Simulation summary

crystal	symmetry	functional	result
Ta₃W₅	Im3̄m, No. 229	DFT-HSE06	near-Fermi-level density of states (DOS, window half-width ≈ 0.2 eV) 0.392 states/eV per atom
MoSiV	P4/nmm, No. 129	OFR2	near-Fermi-level density of states (DOS, window half-width ≈ 0.2 eV) 0.651 states/eV per atom
Cu3Au-type Ir₃V	-	DFT-PBEsol	near-Fermi-level density of states (DOS, window half-width ≈ 0.2 eV) 0.563 states/eV per atom; mean Fermi speed 4.641 10⁵ m/s; polycrystalline shear modulus in the Voigt-Reuss-Hill approximation 235.0 GPa; polycrystalline Young's modulus (Hill) 578.1 GPa; C11 588.2 GPa; C12 241.7 GPa
Ag₃Ca₂	Immm, No. 71	r²SCAN+rVV10	near-Fermi-level density of states (DOS, window half-width ≈ 0.2 eV) 0.456 states/eV per atom